Computed values

Q: What does DFT-r2SCAN give for Y3GdS3 (Pm-3m)?
A: The E_form is -1.90 eV/atom.

Task: estimate the r²SCAN+rVV10 result for BeCs2HBr3 (P21/c).
Answer: E_form -1.42 eV/atom

Task: estimate the DFT-r2SCAN result for KMnO4 (R-3m).
Answer: E_form -1.49 eV/atom
Measurements on KMnO4 (Pnma) find a formation enthalpy of -837.2 kJ/mol (298.15 K).

Task: estimate the DFT-PBE result for LiGaSiO4 (I-4).
Answer: E_form -2.34 eV/atom